When Pd replacing Pt (site 1 of 2) in D0c Pt3Al (1-in-24 replacement) is calculated with PET-OMat-S (machine-learned potential), the substitution energy E_sub is 0.09 eV.
When ordered Hf0.5Zr0.5SSe in Cm is calculated with sX-LDA, the calculated electronic band gap is 1.01 eV.
We ran PET-OMat-S (machine-learned potential) on the Rb2PtTe2 (100) surface in Immm (4.0 Å slab) and found that its surface formation energy is 0.40 J/m².
When P substituting for Se (site 3 of 5) in Ti3Se5 in P-1 (1 in 20) is calculated with HSE06, the substitution energy E_sub is 0.82 eV.
We ran r2SCAN on K replacing Sr (8-fold site) in SrHfO3 in Cmcm (1-in-8 replacement) and found that its a is 8.155 Å, its lattice parameter b is 8.242 Å, its c is 8.189 Å, its mean dopant-site bond length (CN = 8) is 2.867 Å and its ΔV/V (per-atom volumes) is 0.582 %.
We ran r2SCAN+rVV10 on Be substituting for Se (site 1 of 2) in GaSe in P-6m2 (1 in 16) (remark: doubtful) and found that its substitution energy E_sub is 4.23 eV.
We ran PBEsol on Sn substituting for Co in FeCo2Ga in Fm-3m (1 in 16) and found that its density of states N(E) averaged over approximately EF ± 0.4 eV is 0.632 states/eV per atom, its electron spin polarization in an energy window around EF is -36.27 %, its total magnetization of the cell is 40.26 μ_B and its maximum local spin moment is 2.810 μ_B.
When a neutral Na interstitial in double perovskite Cs2NaSbCl6 in Fm-3m (30-atom cell) is calculated with r2SCAN, the largest host-atom relaxation distance is 1.126 Å.
We ran mBJ on a neutral Zr-on-Ru antisite in ZrRuIrAl in F-43m (32-atom cell) (remark: doubtful: the moment doesn't fit the electron count, so bands are partly filled on this k-mesh) and found that its total magnetization of the cell is 2.341 μ_B and its maximum local spin moment is 0.866 μ_B.
We ran optPBE-vdW on Pb replacing In in Pt7In in Fm-3m (1-in-4 replacement) and found that its substitution energy E_sub is 1.16 eV.
When CuInTe2 in R3m is calculated with LDA, the density of states N(E) averaged over approximately EF ± 0.4 eV is 0.185 states/eV per atom.
When ScHfZr2 in Pnma is calculated with r2SCAN, the a is 5.632 Å, the lattice parameter b is 5.079 Å and the c is 13.03 Å.
We ran r2SCAN on MoCoNi2Si5 in Imm2 and found that its density of states N(E) averaged over approximately EF ± 0.2 eV is 0.492 states/eV per atom.
We ran LDA on Si replacing As (site 1 of 2) in Al3PAsSb in P3m1 (1-in-8 replacement) (remark: doubtful: it includes the strain energy of another functional's geometry) and found that its substitution energy E_sub is 1.61 eV.
When ordered CdTe0.5S0.25Se0.25 in Cm is calculated with PBEsol, the enthalpy of formation is -0.45 eV per atom.
When the (11-20) surface of MnFe2Ni in R-3m (4.9 Å film) is calculated with HISS, the calculated electronic band gap is 0.00 eV.
We ran vdW-DF3-opt2 on Al replacing Ga in Ti6Ga2P in P-62m (1-in-6 replacement) and found that its substitution energy E_sub is 0.52 eV.
We ran PBEsol+DMFT on MoGeSi in P4/nmm and found that its maximum dynamically screened moment of a d shell in the paramagnetic state is 0.052 μ_B, its largest instantaneous d-shell magnetic moment is 1.700 μ_B and its mass enhancement factor is 1.075.
When Mg4Au2Sn in R-3m is calculated with PET-MAD-S 1.6 (machine-learned potential), the elastic constant C44 is 23.46 GPa, the Hill-averaged Poisson ratio is 0.352, the longitudinal wave speed cL in a polycrystal is 3.579 km s⁻¹, the polycrystalline transverse sound velocity is 1.713 km s⁻¹ and the Debye temperature from elastic wave velocities is 208.8 K.
We ran PBEsol on the Heusler HfNi2Al (110) surface in Fm-3m (10.6 Å slab) and found that its mean nearest-neighbor separation is 2.537 Å, its distance between the top and bottom atomic planes of the slab is 8.742 Å and its closest atom–atom distance is 2.484 Å.
When the Sc2CrC2 (001) surface in C2/m (11.0 Å slab) is calculated with r2SCAN, the WF is 3.24 eV.
We ran PBEsol on Ag2AlTeSe4 in P1 and found that its density of states N(E) averaged over approximately EF ± 0.4 eV is 0.327 states/eV per atom.
We ran r2SCAN on Cu3IrIn8 in Pm-3m and found that its enthalpy of formation is -0.12 eV per atom.
When the Pd2Te3 (10-10) surface in P-3m1 (10.6 Å slab) is calculated with r2SCAN, the surface formation energy is 0.37 J/m².